Simulation summary

At the r²SCAN level, a La2MgO4(111) slab in Cmce shows a surface energy of 1.1 J/m2.
According to r²SCAN, a Cr3Te4(100) slab in C2/m has a surface energy of 0.2 J/m2.
According to r²SCAN, a MgCdTi2O6(01-12) slab in R3 has a surface energy of 1.2 J/m2.
At the r²SCAN level, a La2Au2Cd(210) slab in P4/mbm shows a surface energy of 1.0 J/m2.
At the r²SCAN level, a Li3TmNi8(10-11) slab in R3m (spin polarisation off) shows a surface energy of 1.8 J/m2.
According to r2SCAN+rVV10, the (40-1) surface of TaS3 in C2/m (remark: perhaps lowered by a distortion) has a surface energy of 0.3 J/m2.
According to r²SCAN, a FeCo3(111) slab in Pm-3m has a surface energy of 2.5 J/m2.
According to r²SCAN, a Co2Ga3(10-10) slab in P-3m1 has a surface energy of 1.4 J/m2.
According to r²SCAN, the (001) surface of CoZnGa in P4/nmm has a surface energy of 0.8 J/m2.
According to r²SCAN, a (110) slab of sinoite (disilicon dinitride oxide) has a surface energy of 2.0 J/m2.
According to r²SCAN, a (001) slab of Cu3V2O8 (copper(II) orthovanadate) in P-1 has a surface energy of 0.6 J/m2.
According to r²SCAN, an alpha-niobium hemicarbide(212) slab in Pnma has a surface energy of 3.1 J/m2.
According to r²SCAN, the (001) surface of Ba3Al2Ge2 in Immm has a surface energy of 0.3 J/m2.
At the r2SCAN+U level, a (211) slab of NiFe2O4 (diiron nickel tetraoxide) in P4122 (remark: may be polar) shows a surface energy of 1.6 J/m2.
Experimentally, Zr (α (hcp), P63/mmc) has a mean surface energy of 1.9 J/m². At the r²SCAN level, an omega-phase zirconium(10-11) slab shows a surface energy of 1.8 J/m2.
At the r²SCAN level, the (10-10) surface of MnRu3 in P63/mmc shows a surface energy of 2.7 J/m2.